Computed values

[r²SCAN] AgInHfS3 (Cmcm): elastic stiffness constant C11 = 109 GPa, elastic stiffness constant C12 = 25.0 GPa, elastic stiffness constant C13 = 30.8 GPa, elastic stiffness constant C22 = 55.2 GPa, elastic stiffness constant C23 = 50.2 GPa, elastic stiffness constant C33 = 149 GPa